| Compound | Symmetry | Theory | Rms displacement at 298 K (S, a) [Å] | Rms displacement at 298 K (S, b) [Å] | Rms displacement at 298 K (S, c) [Å] |
|---|---|---|---|---|---|
| Mg4Te3S | Pmm2 | r²SCAN+rVV10 | 0.115 | 0.117 | 0.122 |